{"compound": "low-cristobalite SiO₂(101) (single-silanol coverage: 4.9 nm⁻²)", "system": "band of the bend of OH bonded to Si (mixed with the Si-O stretch of OH bonded to Si; motion of the slab's own bonds; the higher in wavenumber of 2 such; 2 modes per cell) at the reacting site after the step Y-O-H* + HfCl4 → Y-O-HfCl3* + HCl (earlier: YCp3 binds at O-H and loses Cp as CpH, then H2O replaces the grafted group's Cp with OH, releasing CpH (twice)), 1.6 nm² cell", "method": "rev-vdW-DF2", "remark": "such values missed their lab check in r2SCAN+rVV10; one OH had gained or lost an atom beforehand, which the equation doesn't show; the product may have lower forms", "intensity-weighted mean harmonic frequency [cm⁻¹]": 944}